Calculated properties

formula; symmetry; system; functional; remark; result
orthorhombic CrHf2N3; Immm; +1.5% biaxial strain in the (001) plane, other dimensions held; DFT-r2SCAN; doubtful: two programs disagree under PBEsol; elastic strain energy 8.900 meV per atom
Au (gold); -; +1.5% uniaxial strain along [111]; WC; doubtful: the k-mesh, or the interpolation on it, may be too coarse; "elastic strain energy 0.536 meV per atom; uniaxial stress (tension positive) 1.266 GPa"
orthorhombic Al3Ga2P4As; Imm2; +2.4% biaxial strain in the (010) plane, other dimensions held; GFN1-xTB (tight binding); -; "elastic strain energy 11.79 meV per atom; average of the two in-plane principal stresses (tension taken as positive) 3.448 GPa"
rhombohedral BaGeO3 (barium germanate); R-3; -0.5% biaxial strain in the (11-20) plane; DFT-r2SCAN; -; "elastic strain energy 0.370 meV per atom; average of the two in-plane principal stresses (tension taken as positive) -0.839 GPa"